{"compound": "B4 CaO with 1 Zn_Ca per 16 f.u.", "system": "stress-free, space group Pm", "method": "r²SCAN+rVV10", "remark": "not checked against measurements; the wurtzite cell's phonons weren't tested", "mean bond length of Ca [Å]": 2.311, "effective coordination number of Ca": 4.9, "mean bond length of Zn [Å]": 2.106, "effective coordination number of Zn": 4}